Computed values

| formula | symmetry | case | functional | remark | result |
|---|---|---|---|---|---|
| diamond cubic Si | Fd3̄m | As_{Si}-Te_{Si}, net spin 1 μB at charge +2 and 0 μB at charge +1 | HSE | it has rearranged away from the named sites; the pair isn't bound at some charges; such energies were too low in their lab check | vertical emission energy if radiative (electron capture at charge +2) 0.76 eV; vertical photoionization energy (hole release from charge +2) 0.38 eV |
| single interstitial Be atom in a-Ta₄₀W₃₅Si₂₅ | - | relaxed from the largest voids, mean over sites | PBEsol on r2SCAN geometries | the same calculation in r2SCAN missed its lab check; a learned potential made the glass; the glass settled further at some sites; single hops understate the barrier to diffusion | barrier of the easiest single hop 1.43 eV; solution energy at the easiest hop's saddle (against bulk Be) 1.28 eV |
| gaseous MoO2Br2 | - | name: dibromodioxomolybdenum | binary-encounter-Bethe (BEB) theory on G0W0 levels//ωB97X-D3(BJ) | not checked against measurements | total electron-impact ionization cross section at 100 eV 14.5 Å²; total electron-impact ionization cross section at 200 eV 11.7 Å²; total electron-impact ionization cross section at 500 eV 6.92 Å²; total electron-impact ionization cross section at 1000 eV 4.22 Å² |
| cubic O₃Y₂ | - | Bi_{Y}, charge -2, on the Y site with 6 O at 2.25 to 2.33 Å, atom: O with 3 Y at 2.15 to 2.26 Å and 1 Bi at 2.46 Å, 2.5 Å from the defect | r2SCAN ΔSCF | such values missed their lab check | core-level O 1s binding-energy shift (relative to the perfect crystal) -1.02 eV; initial-state part of the O 1s shift (relative to the perfect crystal) -0.79 eV; final-state (screening) part of the O 1s shift (relative to the perfect crystal) -0.23 eV |
| gas-phase reaction CH3C(CH3)NCHCH2 → CH3C(CH2)NCHCH2 + H | - | - | ωB97M(2)//PBE0-D3(BJ) | not checked against measurements | reaction enthalpy at 298 K 363.2 kJ/mol |
| c-BN | - | C_{N}-Mg_{B}, charge +1, spin 1/2, about C1 symmetry, nucleus: C with 3 B at 1.52 to 1.61 Å, 1 N at 1.56 Å and 1 Mg at 1.92 Å, part of the defect, 3.23 Å from the atom with the most spin | PBEsol on HSE06 geometries | probably depends on the cell's size | isotropic ¹³C hyperfine coupling a 0.59 MHz; axial ¹³C hyperfine coupling b (A∥ = a + 2b) 2.82 MHz; net spin on the atom (in its Voronoi cell) 0.021 electrons |
| polar o-phase (Pca21) ZrO₂ (101) film with 12 layers of metal ions and vacuum on both sides | - | polar axis c, bare, faces named by its polarization as cut | r2SCAN+rVV10 | this method missed its lab check; the film left that phase as it relaxed, and what it became depends on the search | change from the bulk in the spacing between cation layers 1 and 2 (counted from the polarization's positive face) -27.2 %; change from the bulk in the spacing between cation layers 2 and 3 (counted from the polarization's positive face) 20.5 %; change from the bulk in the spacing between cation layers 3 and 4 (counted from the polarization's positive face) -16.6 %; change from the bulk in the spacing between cation layers 4 and 5 (counted from the polarization's positive face) 14.1 %; change from the bulk in the spacing between cation layers 5 and 6 (counted from the polarization's positive face) -13.6 %; change from the bulk in the spacing between cation layers 6 and 7 (counted from the polarization's positive face) 12.9 % |
| clean m-HfO₂(001) | - | Al atom (bonded to 3 C, and to O of the surface) of intact adsorbed AlMe3, coverage 0.95 per nm² | r2SCAN ΔSCF on r2SCAN+rVV10 geometries | not checked against measurements; the surface is metastable, as it has a lower form; at best metastable, as a reacted form is lower | core-level Al 2p3/2 binding-energy shift (relative to Al bonded to 3 C in gaseous AlMe3) -1.12 eV; initial-state part of the Al 2p3/2 shift (relative to Al bonded to 3 C in gaseous AlMe3) 0.23 eV; final-state (screening) part of the Al 2p3/2 shift (relative to Al bonded to 3 C in gaseous AlMe3) -1.35 eV |
| argutite (GeO₂) | - | Tc_{Ge}, net spin 3 μB at charge 0 and 2 μB at charge -1 | HISS | - | mass-weighted displacement ΔQ between the charge states (0/-1) 0.85 amu^½ Å; largest displacement of an atom between the charge states (0/-1) 0.05 Å |
| non-crystalline In–Ga–Zn oxide with [In]:[Ga]:[Zn] = 1:1:2 | - | In atom (bonded to 5 O at 2.10 to 2.16 Å), defect-free, quenched sample 7 | r2SCAN with semicore states | such values missed their lab check, which had only other elements; a learned potential made the glass | quadrupole coupling C_Q of ¹¹⁵In 217 MHz |
| 4H-CSi | P6₃mc | Cl_{C}-Vac_{Si}, on the hexagonal site of C and the quasi-cubic site of Si, net spin 2 μB at charge +1 and 1 μB at charge 0 | HISS | the spin is unsure; this method missed its lab check | transition level above valence band (+1/0) 1.84 eV; transition level below conduction band (+1/0) 1.84 eV |
| hydroxylated (0001) surface of α-Al₂O₃ at a bridging OH coverage of 15.3 nm⁻² | - | band of the bend of OH bonded to two Al (2 modes per cell) at the reacting site after the step O-H* + O-SiMe2(NMe2)* → (O)2SiMe2* + HNMe2 (earlier: SiMe2(NMe2)2 binds at O-H and loses NMe2 as HNMe2), 1.4 nm² cell | r2SCAN+rVV10 | not checked against measurements; the product may have lower forms; less sure, as it couples to atoms that were held | infrared intensity (per cell, field normal to the surface) 2.3 km/mol |
| clean Al(111) surface | - | surface Al atom (bonded to 7 Al, and to Cl of the adsorbate; 0.3 Å above the adsorbate-free surface's top heavy atom) beside intact adsorbed WCl5, coverage 0.91 per nm² | r2SCAN+rVV10 | may be in another magnetic state | shortest bond length Al-Al 2.79 Å; longest bond length Al-Al 2.99 Å; bond length Al-Cl (to the adsorbate) 2.43 Å |
| w-AlN | - | Hf_{Al}-Ti_{Al}, charge -1, spin 3/2, about C1 symmetry, nucleus: Al with 4 N at 1.80 to 1.91 Å, 3.2 Å from the atom with the most spin | DD-PBE0 on HSE06 geometries | the ground state is unsure; the isotropic part lacks core polarization | isotropic ²⁷Al hyperfine coupling a 17.4 MHz; axial ²⁷Al hyperfine coupling b (A∥ = a + 2b) 1.04 MHz |
| polar Pca2₁ phase of HfO₂ with 3.12 cat.% La and H on 1.56% of anion sites | - | stress-free, one quasi-random Hf31LaO63H cell, lowest unconstrained path found for polarization reversal in 32 formula units | DFT-LDA | not checked against measurements | switching barrier 59.0 meV per formula unit |
| RP-phase Sr₄Zr₃O₁₀ | - | (001) film at +2% biaxial strain, space group P21/c | r2SCAN+rVV10 | not checked against measurements; the Ruddlesden-Popper cell can't hold tilts that may lower it | share of O in the valence band edge 0.96; share of Zr in the conduction band edge 0.84; share of Sr in the conduction band edge 0.10; share of O in the conduction band edge 0.05 |
| bare CoSi2(111), ending in a Si-Co-Si trilayer | - | N atom (bonded to 2 N, and to Co of the surface) of intact adsorbed benzotriazole, coverage 0.91 per nm² | r2SCAN ΔSCF on r2SCAN+rVV10 geometries | its lab check passed, but had no case like this | core-level N 1s binding energy (from the Fermi level, calibrated to one measured line) 400.53 eV |
| Al(CH₃)F₂/Rh(100) | - | - | rev-vdW-DF2 | this method missed its lab check on binding energies; some starts fell apart, so it may be short-lived | harmonic free energy of adsorption at 10 Pa (200 °C) 0.00 eV; harmonic free energy of adsorption at 10 Pa (300 °C) 0.25 eV; harmonic free energy of adsorption at 10 Pa (400 °C) 0.49 eV |
| the reaction Si2H6* → 2 SiH3* on Ni/Si-terminated NiSi(111) precovered with 1.9 (Cp) per nm² | - | 1.54 nm² cell | r2SCAN+rVV10//rev-vdW-DF2 | the same calculation in rev-vdW-DF2 missed its lab check on clean surfaces' barriers; only an estimate, as no saddle converged; it binds differently on the clean surface; the clean surface's cell may differ in width | energy of the transition state less that on the clean surface, both relative to the gas -0.04 eV |
| C diffusion along the Σ17 (410)[001] symmetric tilt grain boundary in fcc Cu | - | - | RPBE | the same calculation in r2SCAN missed its lab check | segregation energy from its most stable site in bulk Cu (negative if bound) -0.75 eV |
| zinc-blende AsGa | F4̄3m | B_{Ga}-Sn_{Ga}, charge +1, Cs symmetry, local vibrational mode: the highest of 3 | r²SCAN | - | share of the mode's kinetic energy (on the defect's B) 0.94; share of the mode's kinetic energy (on an As 2.17 Å from the defect's B) 0.03; angle of the motion from a ⟨100⟩ direction (for the defect's B) 20 degrees |
| wurtzite GaN | - | Fe_{Ga}-P_{N}, charge -1, spin 2, about Cs symmetry, nucleus: N with 4 Ga at 1.95 to 1.98 Å, 2.79 Å from the atom with the most spin | PBEsol on HSE06 geometries | - | isotropic ¹⁴N hyperfine coupling a 4.99 MHz; axial ¹⁴N hyperfine coupling b (A∥ = a + 2b) 0.39 MHz; quadrupole coupling eQVzz/h of ¹⁴N 0.10 MHz; net spin on the atom (in its Voronoi cell) 0.032 electrons |
| β-Si₃N₄(0001) (NH₂: 6.0/nm², NH: 6.0/nm²) | - | reaction N-H* + Sn(tBu)(NMe2)3 → N-Sn(tBu)(NMe2)2* + HNMe2 (first ligand exchange), 1.50 nm² cell | rev-vdW-DF2//r2SCAN+rVV10 | r2SCAN+rVV10 missed its lab check on barriers; includes a rearrangement after desorption | overall barrier (largest rise from any state to a later one, desorption included) 1.26 eV |
| AlH3(N(CH3)3) adsorbed on Mo(110) precovered with 2.3 acac per nm² | - | 1.75 nm² cell, acac: acetylacetonate | r2SCAN+rVV10//rev-vdW-DF2 | the same calculation in rev-vdW-DF2 missed its lab check on clean surfaces; it may split as it lands; an adsorbed state may be short-lived; the layer has a lower arrangement that the search missed; the clean surface's cell may differ in width | change in adsorption energy from the clean surface (positive if weaker) 0.44 eV |
| bare Ir(111) surface | - | ordered monolayer of the thiol C2H6S (R-SH → RS* + ½ H2, R = ethyl), 4.49 molecules per nm², 2 per cell | optB88-vdW on rev-vdW-DF2 geometries | not checked against measurements; a thicker slab probably binds a little more strongly | reaction energy per molecule (from the uncoated surface and the gas, negative if favourable) -1.77 eV |
| gas-phase addition of CH₃OH to MoO₂(acac)2 giving MoO(CH₃O)(acac)2(OH) | - | acac: acetylacetonate | PW6B95-D3(BJ)//ωB97X-D3(BJ) | not checked against measurements; part of the path wasn't followed, so the barrier may be higher | activation enthalpy at 298 K (from separated reactants, singlet path) 95.4 kJ/mol |
| interstitial hydrogen near the interface between amorphous HfO₂ and monolayer MoS₂ | - | 0.5 Å into the amorphous HfO2 from interface 2, bonded to 1 O at charge +1, bonded to 1 S at charge -1, Fermi level at the VBM of monolayer MoS2, against H2 molecules | HSE06+D3(BJ) | one site in one model; not checked against measurements | formation energy (charge +1) -2.83 eV; formation energy (charge -1) 3.15 eV |
| hydroxylated (101) face of α-cristobalite SiO₂ with 4.9 OH nm⁻² present as single silanols | - | band of the Si-O stretch of OH bonded to Si (mixed with the bend of OH bonded to Si; motion of the slab's own bonds; 8 modes per cell) at the reacting site before the step O-H* + HfBr4 → O-HfBr3* + HBr, 1.6 nm² cell | GGA-PBEsol | - | mean length of the stretching bonds 1.641 Å |
| substrate-free Hf₀.₅Zr₀.₅O₂ film 6 cation layers thick, cut parallel to the (001) plane of the monoclinic P21/c crystal | - | Hf and Zr in alternate planes, 2×1 cell, bare, doped with 1 Be for Hf and 1 O vacancy per 53 Å² cell, dopants in the middle layers | LDA on r2SCAN+rVV10 geometries | not checked against measurements | solution energy (taking up wurtzite BeO and giving off monoclinic HfO2) 2.456 eV per Be |
| H interstitial near the SiO₂/GaN(11̄00) interface | - | 3.3 Å into the amorphous SiO2 from interface 1, bonded to 1 O at charge +1, bonded to 1 Si at charge -1 | HSE | one site in one model; one charge is only metastable; its depth differs with its charge; this method missed its lab check; includes rebonding | mass-weighted displacement ΔQ between the charge states (+1/0) 3.4 amu^½ Å |
| ordered Hf₀.₅Zr₀.₅O₂ | Pc | C_{O}-Ti_{Hf}, an ordered alloy, in its lowest form at each charge | DD-r2SCAN | its two charges lie on unlike sites or axes; not checked against measurements | transition level above valence band (+2/-2) 3.66 eV; pressure coefficient of the transition level's height above the valence band (+2/-2) 7 meV/GPa; pressure coefficient of the transition level's depth below the conduction band (+2/-2) 6 meV/GPa |
| clean rutile TiO₂ (110) surface | - | ordered monolayer of the sulfonic acid C12H26O3S (R-SO3H → RSO3* + H*, R = dodecyl, H* on a surface anion) | r2SCAN+rVV10 on rev-vdW-DF2 geometries | this kind of calculation missed its lab check; sensitive to the slab's thickness; at one density or more, not every molecule is bonded to the surface; at one density or more, protons moved, so the layer isn't quite the equation's product | packing density with the lowest energy per molecule (out of 2.61, 3.49 and 5.23) 2.61 molecules/nm² |